Computed values

formula; symmetry; case; functional; remark; calculated highest occupied to lowest unoccupied eigenvalue gap [eV]
stannite-type CZTS; -; Sb_Zn, 1 in 4; DFT-PBEsol; -; 0.000
PbSnSSe; R3m; neutral Sn_Pb, 28-atom cell; rSCAN; doubtful: the k-points may have missed a band edge, or a crossing of bands; 0.133
wurtzite InN; P63mc; Zn substituting for In, 1 in 18; optB88-vdW; -; 0.000
Cd₅Mg₃Se₂Te₆; Cm; Sb_Te (site 6 of 6), 1 in 18; DFT (LDA); -; 0.000